Calculated properties

Crystal	Symmetry	System	Method	Remark	Result
SnGe$_3$C$_2$	P3m1	-	PET-MAD-S 1.6 (machine-learned potential)	-	mean atomic volume 16.8 Å3/atom
Al$_5$N$_2$PAs$_2$	R3m	2 GPa	r2SCAN meta-GGA	-	frequency of the lowest Γ-point optical mode (negative values denote imaginary frequencies) 57.62 1/cm
CrSn$_4$ intermetallic	Im$\bar{3}$m	-	GGA-PBEsol	-	incompressibility 60 GPa
CaCu$_2$Sn$_2$ intermetallic	C2/m	-	AM05	without LO-TO splitting	highest phonon wavenumber at q = 0 (without LO–TO splitting) 230 1/cm